DFT results

[HSE06] Co2Cu3 [C2/m]: DOS within ~0.4 eV of EF = 0.293 states/eV per atom, spin polarisation in the vicinity of the Fermi level = -25.82 %, maximum local spin moment = 2.022 μ_B
[r²SCAN+rVV10] Sc2Ni12P7 (scandium nickel phosphide) [P-6], neutral antisite phosphorus on the scandium sublattice (15-fold site), 42-atom simulation cell: DOS within ~0.4 eV of EF = 0.489 states/eV per atom
[r2SCAN] Mg-Zr-Pd compound MgZrPd2 [P4/mmm], neutral palladium vacancy defect, 32-atom simulation cell: DOS within ~0.4 eV of EF = 0.691 states/eV per atom
[PBEsol] B5N4P [Imm2]: DOS within ~0.4 eV of EF = 0.008 states/eV per atom
[r2SCAN] SnPt4Se10 (tin platinum selenide) [P-3m1]: DOS within ~0.4 eV of EF = 0.154 states/eV per atom
[r2SCAN] Y-Sc-Rh compound YSc2Rh3 [P4/mmm], gold substitutional on rhodium (13-fold site), 1 of 12 replaced: DOS within ~0.4 eV of EF = 0.455 states/eV per atom
[r2SCAN] A15 Nb3In, copper substitutional on niobium, 1 of 24 replaced: DOS within ~0.4 eV of EF = 1.016 states/eV per atom
[HSE06] HfCoGe (hafnium cobalt germanide) [P-62c]: DOS within ~0.4 eV of EF = 0.285 states/eV per atom
[HSE12s] Zr5Ru [C2/m]: DOS within ~0.4 eV of EF = 0.886 states/eV per atom
[HSE06] Ta-Mo compound Ta2Mo9 [P-1]: DOS within ~0.4 eV of EF = 0.387 states/eV per atom
[SOGGA] Sc-Hf-Pt-Al compound ScHfPt4Al2 [P-6m2]: DOS within ~0.4 eV of EF = 0.486 states/eV per atom
[PBEsol] B20 NiSi [P213], Rh substituting for Ni, 1 in 16: DOS within ~0.4 eV of EF = 0.351 states/eV per atom
[PBEsol] Mg3Pd4Sb (magnesium palladium antimonide) [R-3m], bismuth substitutional on antimony, 1 of 4 replaced: DOS within ~0.4 eV of EF = 0.323 states/eV per atom
[vdW-DF2] Ba4In2O (barium indium oxide) [P2_1/m], sulfur substitutional on oxygen, 1 of 4 replaced: DOS within ~0.4 eV of EF = 0.765 states/eV per atom
[r²SCAN+D3(BJ)-ATM] Zr6NO [R32]: DOS within ~0.4 eV of EF = 0.654 states/eV per atom
[PBEsol] ScTe2 (scandium telluride) [C2/m]: DOS within ~0.4 eV of EF = 0.364 states/eV per atom
[PBEsol] Ba2ZnAl [R3m], Ge substituting for Al, 1 in 7: DOS within ~0.4 eV of EF = 1.072 states/eV per atom
[PBEsol+SOC] Pt2Si [I4/mmm], Zn substituting for Pt, 12.5% Zn: DOS within ~0.4 eV of EF = 0.347 states/eV per atom
[r2SCAN] La8Ge5As [I-4], neutral germanium vacancy defect (site 1 of 2), 28-atom simulation cell: DOS within ~0.4 eV of EF = 0.791 states/eV per atom
[HSE06] Rh-Al compound RhAl3 [P6_3/mmc], nickel substitutional on aluminum (3-fold site), 1 of 24 replaced: DOS within ~0.4 eV of EF = 0.156 states/eV per atom
[HSE06] Ti-Pd compound Ti2Pd3 [C2/m], cadmium substitutional on titanium, 1 of 12 replaced (remark: doubtful): DOS within ~0.4 eV of EF = 0.474 states/eV per atom
[r²SCAN+D3(BJ)] Sc-Ir-Pt compound Sc5IrPt4 [P4/mmm], neutral platinum vacancy defect (14-fold site), 40-atom simulation cell: DOS within ~0.4 eV of EF = 0.586 states/eV per atom
[r2SCAN] Sc-Co-Sn compound ScCo2Sn [P4/mmm]: DOS within ~0.4 eV of EF = 0.326 states/eV per atom, spin polarisation in the vicinity of the Fermi level = 26.03 %, Voigt–Reuss–Hill shear modulus = 78.91 GPa, modulus of elasticity (Hill average) = 198.2 GPa, C11 = 244.6 GPa, C12 = 79.14 GPa
[HSE06] Ti4NbCN4 [I4/mmm]: DOS within ~0.4 eV of EF = 0.335 states/eV per atom
[GFN1-xTB (tight binding)] Si5C [P2/m], neutral carbon vacancy defect, 48-atom simulation cell: DOS within ~0.4 eV of EF = 0.242 states/eV per atom
[HSE06] TiMoCo6 [P4/mmm], neutral Ti-on-Co antisite (next to 8 Co and 4 Ti), 32-atom cell: DOS within ~0.4 eV of EF = 0.378 states/eV per atom
[WC] Zr-Zn-Sn compound Zr5Zn2Sn [Fmmm], neutral zinc vacancy defect (site 1 of 2), 32-atom simulation cell: DOS within ~0.4 eV of EF = 1.258 states/eV per atom
[PBEsol] Ba-Ir-Ni-Cu compound BaIrNiCu [R3m]: DOS within ~0.4 eV of EF = 0.853 states/eV per atom
[optPBE-vdW] TiPdGe (titanium palladium germanide) [P-6m2]: DOS within ~0.4 eV of EF = 0.646 states/eV per atom
[r2SCAN] Hf-Fe-Sn compound Hf3Fe8Sn [Cm]: DOS within ~0.4 eV of EF = 0.540 states/eV per atom, spin polarisation in the vicinity of the Fermi level = -9.48 %, maximum local spin moment = 2.318 μ_B
[HSE12] BaIn4Ge2 (barium indium germanide) [P4_2/mnm], tin substitutional on germanium, 1 of 8 replaced: DOS within ~0.4 eV of EF = 0.397 states/eV per atom
[r²SCAN+SOC] Sr-Pt-Ga compound SrPt6Ga4 [P-6m2], lead substitutional on gallium (9-fold site), 1 of 12 replaced: DOS within ~0.4 eV of EF = 0.369 states/eV per atom